Compound; Space group; Functional; Plasma frequency [eV]; Rms Fermi velocity [×10⁵ m/s]; Resistivity times mean free path [×10⁻¹⁶ Ω m²]; Lowest plasma frequency [eV]; Highest plasma frequency [eV]; Resistivity times mean free path along best axis [×10⁻¹⁶ Ω m²]
ScZrP; Pnma, no. 62; r2SCAN; 2.03; 2.17; 29.0; 2.00; 2.04; 27.7
Y8Ge3AsTe4; R-3m, no. 166; r2SCAN+rVV10; 2.72; 6.80; 45.6; 2.52; 2.81; 43.4
Ca2FeAgN; P4/mmm, no. 123; r2SCAN; 2.91; 2.76; 18.6; 2.52; 3.57; 16.1
CoNiPt; I4mm, no. 107; r2SCAN; 6.66; 5.35; 7.19; 5.63; 7.12; 5.89
YMo3B7; Pnma, no. 62; r2SCAN; 2.84; 3.65; 23.6; 2.29; 3.35; 16.7
Y6Sb2Te3Se; C2/m, no. 12; r2SCAN+rVV10; 2.97; 5.14; 30.4; 2.48; 3.46; 23.0
Sr2IrB10; Pbam; r2SCAN; 2.72; 3.93; 29.0; 2.18; 3.51; 18.2
SrIrSn3; I4mm, no. 107; r2SCAN; 3.68; 6.42; 24.1; 3.27; 4.38; 17.4